Cr(111)/w-Al0.75Sc0.25N(0001)/Cr(111) capacitor in short circuit, 8 cation planes thick, ordered alloy with zigzag chains of the rarer cation, bcc Cr strained to fit the film, abrupt single-domain model, at the interface that the polarization points toward by r2SCAN+rVV10 (remark: not checked against measurements; the electrode is strained by up to 7.1%; an electrode reconstructed) => areal density of contacts between nitrogen in the film and chromium in the electrode 5.6 per nm², shortest contact distance between film N and electrode Cr atoms 2.07 angstrom, mean interfacial bond length between film N and electrode Cr 2.15 angstrom, areal density of contacts between aluminum in the film and chromium in the electrode 22.3 per nm², shortest contact distance between film Al and electrode Cr atoms 2.47 angstrom, mean interfacial bond length between film Al and electrode Cr 2.65 angstrom